First-principles data

Task: estimate the r2SCAN+rVV10 result for Al5BiP4 [Cc].
Answer: total magnetic moment per atom 0.00 μB per atom

Q: What does r2SCAN+rVV10 give for In₂Ge₂Te₅ [P3̄m1, no. 164]?
A: The total magnetic moment per atom is 0.00 μB per atom.

Q: What does r2SCAN+U give for RuFe₂O₆ [P4₂/mnm, no. 136]?
A: The total magnetic moment per atom is 0.00 μB per atom.

Task: estimate the r2SCAN result for Fe₆Hf₇Ge₆H₈ [I4/mmm, no. 139] (remark: the magnetic order is undecided).
Answer: total magnetic moment per atom 0.21 μB per atom